First-principles data

Q: What does PBEsol give for diffusion of the interstitial N along the Σ5 (210)[001] symmetric tilt grain boundary in CsCl-type NiAl (remark: not checked against measurements)?
A: The migration barrier (along [001]) is 0.67 eV, the migration barrier (along [1-20]) is 1.54 eV, the migration barrier in the easiest direction minus the bulk's is 0.16 eV and the migration barrier in the easiest direction minus the bulk's, plus the segregation energy is -1.42 eV.

Task: estimate the harmonic transition-state theory on RPBE//rev-vdW-DF2 result for the reaction SiBr3I* → SiBr2I* + Br* on Si-terminated Mo5Si3(110) (remark: DFT didn't follow the whole path).
Answer: log10 of the backward rate constant in s⁻¹ (300 °C, per site at unit coverages) 2.2 and log10 of the reaction probability per collision from the gas (300 °C) -9.6

Task: estimate the HSE06 at r2SCAN's lattice result for a vacancy of O next to interstitial H in HfO2 in Pca21 (charge -1, at a 4-fold site of O, C1 symmetry).
Answer: mean distance from H to 2 Hf neighbours (for the defect's H) 1.949 Å

Q: What does optB88-vdW on rev-vdW-DF2 geometries give for an ordered monolayer of the amine C10H6F17N (R-NH2 → RNH2*, R = 1H,1H,2H,2H-perfluorodecyl) on bare CoSi2(111), ending in a Si-Co-Si trilayer (3.28 × 10¹⁴ molecules/cm², 2 per cell) (remark: not checked against measurements; noisy by about 0.05 eV)?
A: The work function of the uncoated surface is 5.32 eV.

Task: estimate the DD-r2SCAN result for the Ga vacancy paired with a Hf-on-Ga substitution in β-Ga₂O₃ in C2/m, monoclinic (on Ga bonded to 4 O at 1.84 Å on average and Ga bonded to 4 O at 1.84 Å on average, magnetization 2 μB per cell at charge 0 and 1 μB per cell at charge -1) (remark: it has rearranged away from the named sites; one charge is never the lowest (negative U); the host also self-traps holes; such barriers missed their lab check, and real ones can be far lower).
Answer: Marcus capture barrier (hole capture at charge -1) 0.34 eV

Q: What does DLPNO-CCSD(T)/CBS//B3LYP-D4 plus ωB97M-V/SMD solvation give for the NH₃-assisted H₂O₂ oxidation of the Si-Si bond of the Si model cluster SiHF₂-SiH₃ in aqueous solution (3 extra waters included explicitly, relative to the preassociated etchant at 1 M, multistep oxidation path) (remark: this method missed its lab check; the change with temperature is unreliable)?
A: The log10 of the Eyring rate per bond in s⁻¹ (80 °C, 1 mol/L of preassociated etchant) is 5.9.

Q: What does rev-vdW-DF2 give for an isolated Ti atom on TiN(111) precovered with 1 ML of NH at the next-layer N positions (remark: the same calculation in r2SCAN+rVV10 missed its lab check on metal adatoms; it has partly or wholly broken a bond of the surface; an idealized termination)?
A: The adsorption energy from the free atom (negative if bound) is -6.448 eV.

Task: estimate the ωB97M-V/SMD//B3LYP-D4 result for the first transition state in the aqueous cleavage of the Si-C bond of Si(OH)-CH2 at a corner of the cage Si4(CH2)6, whose other corners bear H (a cluster model of SiC) by OH⁻ (3 further explicit waters, etchant at 1 mol/L, associative path; at this point: Si-O forms).
Answer: Si-C Wiberg bond order (bond to the leaving group) 0.80, intrinsic atomic orbital charge on the central Si 1.52 e, intrinsic atomic orbital charge on the leaving C -1.08 e and Si-O Wiberg bond order (forming bond) 0.23

Q: What does r2SCAN+rVV10 give for a shorted capacitor of tetragonal (P42/nmc) HfO2 (100) between O-ended RuO2(100) electrodes (8 cation planes thick, clamped to the polar phase's lattice, pseudocubic indices, fourfold axis in the plane along the polar phase's long axis, rutile RuO2 strained to fit the film, abrupt single-domain model, at the wider of its two interfaces) (remark: not checked against measurements; the film's middle turned polar; an electrode reconstructed; the film reconstructed here)?
A: The distance from the film's outermost cations to the electrode's first plane is 1.65 Å, the buckling of the electrode's first plane is 0.44 Å, the Bader charge of the nearer half of the electrode is -1.34 e/nm², the mean Bader charge of the film's outermost O is -1.13 e and the greatest height of the film's O beyond its outermost cations is 1.10 Å.

Task: estimate the r2SCAN molecular dynamics result for the recoil ejection of RuCl from the surface of Cl/Ru(0001) at a coverage of 4.0 atoms/nm² (kick along the outward normal to the group fragment of 1 Ru and 1 Cl as a whole with ligands that it shared with its neighbours, which has 9 Ru-Ru and 2 Cl-Ru bonds to the surface and whose Ru lies 1.95 Å below the highest atom, 0.76 nm² cell at 0 K, one trajectory after a recoil of 9.425 eV).
Answer: rise of the fragment of 1 Ru and 1 Cl (at 154.68 fs) 3.54 Å, rise of the fragment of 1 Ru and 1 Cl (at 199.32 fs) 4.02 Å and rise of the fragment of 1 Ru and 1 Cl (at 257.37 fs) 4.51 Å

Q: What does G0W0@ωB97X-D3(BJ)//ωB97X-D3(BJ) give for gaseous PCl3 (name: phosphorus trichloride)?
A: The binding energy of occupied level 7 (counted from the highest, with levels of like energy grouped) is 19.7 eV.

Q: What does rev-vdW-DF2 give for In in place of one Sc atom 4.8 Å below the Sc-terminated ScSi(010) surface (axes c < a < b)?
A: The height of In above the clean surface's top atoms is -4.60 Å, the displacement of In from the lattice site is 0.22 Å, the distance from In to the nearest Si is 2.72 Å, the Bader charge of In is 0.20 e and the largest displacement of a host atom is 0.20 Å.

Task: estimate the HSE06 on r2SCAN geometries result for a Ga atom (bonded to 5 O; 3.93 Å from the defect) at an O vacancy holding two H (charge 0; as two H on metals; the missing O was bonded to 1 In and 2 Ga; nearest metals Ga at 1.6 Å, Ga at 2.1 Å, In at 2.4 Å, Ga at 3.2 Å and Ga at 3.6 Å) in amorphous ternary oxide containing indium and gallium in a mole ratio of 1 to 5 (remark: such values missed their lab check; a learned potential made the glass).
Answer: quadrupole coupling C_Q of ⁷¹Ga 8.8 MHz

Task: estimate the PBEsol ΔSCF on r2SCAN+rVV10 geometries result for a Br atom (in Br2Si; bonded to Si, and to Ti of the surface; one of 2 alike) of reacted SiBr4 (split into Br2Si (on Si and Ti) and 2 × Br (on Ti)) on bare C54-TiSi2(001) (coverage 0.64 per nm²) (remark: not checked against measurements; the thin slab distorts; the surface is metastable, as it has a lower form; other products may be lower).
Answer: core-level Br 3d5/2 binding-energy shift (relative to Br bonded to Si in gaseous SiBr4, after adding the adsorbate-free surface's work function) -3.15 eV

Q: What does HSE06 give for a C-on-N substitution paired with a B-on-N antisite defect in h-BN in P6₃/mmc, hexagonal (at the measured lattice, charge 0, spin 1/2, about C1 symmetry, nucleus: B with 3 B at 1.59 to 1.76 Å and 1 C at 1.87 Å, part of the defect and with the most spin)?
A: The quadrupole coupling eQVzz/h of ¹¹B is -3.77 MHz, the field-gradient asymmetry η is 0.31, the net spin on the atom (in its Voronoi cell) is 0.391 electrons, the net s spin on the atom (in its PAW sphere) is 0.012 electrons and the net p spin on the atom (in its PAW sphere) is 0.208 electrons.

Task: estimate the r²SCAN result for a Zn atom (bonded to 4 O; 3.73 Å from the defect) at an O vacancy holding one H (charge -1; as H on metal; the missing O was bonded to 4 Zn; nearest metals Zn at 1.6 Å, Zn at 1.7 Å, Zn at 1.7 Å, Zn at 2.2 Å and Zn at 3.5 Å) in amorphous ternary oxide containing gallium and zinc in a mole ratio of 1 to 5 (remark: such values missed their lab check; a learned potential made the glass; metals trap two of the electrons, and in HSE06 such forms are almost never as stable as charge +1).
Answer: quadrupole coupling C_Q of ⁶⁷Zn 17.0 MHz and field-gradient asymmetry η 0.80

Task: estimate the r2SCAN+rVV10 result for polar orthorhombic (Pca21) ZrO2 with Ca on 6.25% of the cation sites and compensating vacancies on 3.12% of the O sites ((001) film at +2% biaxial strain, one quasi-random Zr30Ca2O62 cell) (remark: the polar phase is strongly distorted).
Answer: effective coordination number of Ca 6.7, mean bond length of Ca 2.385 Å, effective coordination number of Zr 6.4, mean bond length of Zr 2.153 Å, effective coordination number of O 3.3 and mean bond length of O 2.160 Å

Task: estimate the HSE06 result for C on O's site next to Ge on Al's site in alpha-Al2O3 in R-3c (charge 0, spin 1/2, about C1 symmetry, nucleus: O with 4 Al at 1.86 to 1.99 Å, 2.74 Å from the atom with the most spin, mean of 2 alike).
Answer: net p spin on the atom (in its PAW sphere) 0.028 electrons

Q: What does r²SCAN give for an O vacancy with added 2 H near the interface of Hf0.5Zr0.5O2/SiO2 on Si(001) (0.1 Å into the amorphous SiO2 from interface 2, the first interface of SiO2 with Hf0.5Zr0.5O2) (remark: one site in one model; not checked against measurements)?
A: The binding energy (positive if bound) relative to 2 free H atoms (charge +2 before and after) is 4.85 eV, the binding energy (positive if bound) relative to 2 free H atoms (charge 0 before and after) is 6.21 eV, the binding energy (positive if bound) relative to 2 free H atoms (Fermi level at the VBM of Si) is 4.85 eV, the binding energy (positive if bound) relative to 2 free H atoms (Fermi level at mid-gap of Si) is 5.56 eV and the binding energy (positive if bound) relative to 2 free H atoms (Fermi level at the CBM of Si) is 6.21 eV.

Q: What does DD-r2SCAN give for a S-on-N substitution paired with a Ca-on-Ga substitution in wurtzite GaN in P6₃mc, hexagonal (net spin moment: 1 μB for charge +1, 0 μB for charge 0) (remark: such values missed their lab check)?
A: The relaxation energy (charge +1, from the geometry of charge 0) is 0.53 eV, the Huang Rhys factor (charge +1, from the geometry of charge 0) is 14, the effective phonon energy (charge +1, along the +1/0 configuration coordinate) is 31 meV, the relaxation energy (charge 0, from the geometry of charge +1) is 0.67 eV, the Huang Rhys factor (charge 0, from the geometry of charge +1) is 17 and the effective phonon energy (charge 0, along the +1/0 configuration coordinate) is 35 meV.

Task: estimate the harmonic transition-state theory on rev-vdW-DF2 result for the reaction (Cp)* → cyclo[CCHCHCHCH]* + H* on Si-terminated PtSi(011) (axes b < a < c) precovered with 15.8 Si per nm² (slab cell with a surface area of 1.58 nm²) (remark: this method missed its lab check on clean surfaces' barriers; the surface itself rearranges; the layer rearranges into a lower form than its reference; an adsorbed state may be short-lived; the search may have missed a lower arrangement of the layer).
Answer: log10 of the backward rate constant in s⁻¹ (300 °C, per site at unit coverages) -0.1

Q: What does PBEsol give for the band of the scissor of NH2 bonded to Hf (mixed with the scissor of NH2 bonded to Al; 3 modes per cell) at the reacting site before the step N-H* + N-Hf(NH2)3* → (N)2Hf(NH2)2* + NH3 (earlier: HfCl4 binds at N-H and loses Cl as HCl, then NH3 replaces the grafted group's Cl with NH2, releasing HCl (three times)) on AlN(10-10), with one NH2 on each top Al and one H on each top N (0.9 nm² cell) (remark: not checked against measurements; another conformer than in r2SCAN+rVV10)?
A: The infrared intensity (per cell, field normal to the surface) is 22 km/mol.

Task: estimate the HSE06 on r2SCAN geometries result for an O atom (bonded to 3 In and 1 Zn; 3.34 Å from the defect) at an O vacancy holding one H (charge -1; as H on metal; the missing O was bonded to 4 In; nearest metals In at 1.9 Å, In at 2.1 Å, In at 2.4 Å, In at 2.9 Å and Ga at 3.5 Å) in amorphous oxide with a metal composition of In:Ga:Zn = 3:2:1 (remark: such values missed their lab check; a learned potential made the glass; it may ionize in a larger cell; metals trap two of the electrons, and in HSE06 such forms are almost never as stable as charge +1).
Answer: quadrupole coupling C_Q of ¹⁷O 1.20 MHz

Q: What does harmonic transition-state theory on r2SCAN+rVV10//rev-vdW-DF2 give for the reaction CH3C(C)NCCH2* → CH3CC* + CH2CN* on Al/Cu-terminated η2-CuAl(001) (axes b < c < a) (remark: the same calculation in rev-vdW-DF2 missed its lab check on barriers)?
A: The log10 of the forward rate constant in s⁻¹ (200 °C) is -0.6, the log10 of the forward rate constant in s⁻¹ (300 °C) is 2.1, the log10 of the forward rate constant in s⁻¹ (400 °C) is 3.9 and the log10 of the backward rate constant in s⁻¹ (300 °C, per site at unit coverages) is 0.3.

Q: What does dielectric-dependent r2SCAN hybrid on r2SCAN geometries give for Si-site Te at a full 60° dislocation in Si in Fd3̄m, cubic (Burgers vector 1/2⟨110⟩, line along ⟨110⟩, glide plane (111), core structure: glide set, with a 5/7 ring and its core atoms paired along the line, one defect per 15.4 Å of line) (remark: the same calculation in r2SCAN missed its lab check)?
A: The binding energy to the dislocation (positive if they attract, Fermi level at mid-gap, charge +1 at the core and +2 in the bulk) is 0.94 eV.

Task: estimate the r2SCAN+rVV10 result for the band of the symmetric Si-C stretch of CH3 bonded to Si (mixed with the symmetric Si-O stretch of O bonded to two Si; one mode per cell) at the reacting site before the step O-SiMe3* + BCl3 → O-BCl2* + SiMe3Cl (earlier: SiMe3(NMe2) binds at O-H and loses NMe2 as HNMe2) on hydroxylated (101) face of α-cristobalite SiO₂ with 4.9 OH nm⁻² present as single silanols (1.6 nm² per periodic cell) (remark: not checked against measurements; less sure, as it couples to atoms that were held).
Answer: infrared intensity (per cell, field normal to the surface) 5.8 km/mol

Task: estimate the r2SCAN with HSE06 band edges result for a Mn interstitial in cubic BAs in F4̄3m, cubic (using elemental reference phases for the atomic chemical potentials) (remark: a lower state may be missing; not checked against measurements).
Answer: formation energy with Fermi level in mid gap 3.57 eV and most stable charge with Fermi level in mid gap 0.00 e

Q: What does rev-vdW-DF2 give for the reaction Mo((CH₃)₃CN)2(N(CH₃)₂)2* → Mo((CH₃)₃CN)2(CH₃NCH₂)(N(CH₃)₂)* + H* on Mo(110) precovered with 9.1 CO per nm² (slab cell with a surface area of 1.75 nm²) (remark: this method missed its lab check on clean surfaces' barriers; it binds differently on the clean surface)?
A: The energy of the transition state less that on the clean surface, both relative to the gas is 3.51 eV.

Q: What does PBEsol give for Re/Rh(110) (single adatom) (remark: the same calculation in r2SCAN+rVV10 missed its lab check on metal adatoms; one such structure, met by chance)?
A: The adsorption energy from the free atom, once it has entered or rearranged the surface is -8.284 eV.

Q: What does RPBE on r2SCAN geometries give for V_Sc migration in ScAl in Pm3̄m, cubic (self-diffusion) (remark: not checked against measurements; the whole cell distorts, so it may depend on the cell's size; an upper bound; activation energies built on it missed their lab check)?
A: The migration barrier (in all three dimensions) is 1.30 eV.

Q: What does ωB97M-V/SMD//B3LYP-D4 with no outer waters give for [Cu(C₆H₈N₃O₂)(H₂O)](aq) (distorted trigonal planar, singlet, ligand bound by 1 amine N and 1 ring N, protonated at ring N; ligand, in any protonation state: L-histidinate)?
A: The HOMO energy is -8.169 eV, the LUMO energy (may be a diffuse state) is 0.630 eV, the continuum solvation energy is -227.6 kJ/mol and the dipole moment is 24.88 D.

Q: What does TASK give for S on Si's site with added H near the interface of pseudomorphic Si0.75Ge0.25 on Si(001) (at a depth of 3.3 Å in the Si₀.₇₅Ge₀.₂₅ from interface 1) (remark: one site in one model; the same calculation in HSE06 missed its lab check)?
A: The transition level above valence band of Si0.75Ge0.25 (+1/0) is 0.75 eV.